| formula | symmetry | case | theory | remark | surface energy [J/m²] |
|---|---|---|---|---|---|
| ordered In0.8Al0.2P0.8As0.2 | No. 119 | (100) face, d_slab = 8.3 Å | DFT (LDA) | doubtful: it includes the strain energy of another functional's geometry | 0.79 |
| Mg2InN | No. 166 | (11-20) face, d_slab = 4.8 Å | optB88-vdW | doubtful: it includes the strain energy of another functional's geometry | 1.32 |
| ordered Mg0.2Cd0.2Hg0.6Te | No. 44 | (010) face, d_slab = 6.9 Å | DFT (PBEsol) | - | 0.25 |
| Hf4MoPd3 | P4/mmm | (110) surface, 11.5 Å film | SOGGA | doubtful: it includes the strain energy of another functional's geometry | 2.03 |
| ScCuGe | P-62m | (10-10) surface, 11.1 Å film | vdW-DF | doubtful: it includes the strain energy of another functional's geometry | 1.61 |
| Pt2Cu | Pnma | (001) surface, 8.1 Å film | hybrid DFT (HSE06) | doubtful: it includes the strain energy of another functional's geometry | 1.70 |
| Zr4NiZn3 | P4/mmm | (110) surface, 11.5 Å film | SevenNet-0 (machine-learned potential) | - | 1.46 |
| Mg4YCu2 | R-3m | (10-11) surface, 4.1 Å film | r2SCAN+SOC | doubtful: it includes the strain energy of another functional's geometry | 1.07 |
| Ni3Si4 | No. 166 | (11-20) face, d_slab = 9.0 Å | MACE-MPA-0 (machine-learned potential) | - | 1.59 |
| Hf2Ru6C | Fm-3m | (111) surface, 4.6 Å film | PET-OMat-S (machine-learned potential) | - | 2.22 |
| In2Te | No. 63 | (100) face, d_slab = 6.5 Å | hybrid DFT (HSE06) | doubtful: it includes the strain energy of another functional's geometry | 0.22 |
| Pd5Ag3 | No. 69 | (110) face, d_slab = 6.8 Å | hybrid DFT (HSE06) | doubtful: it includes the strain energy of another functional's geometry | 1.09 |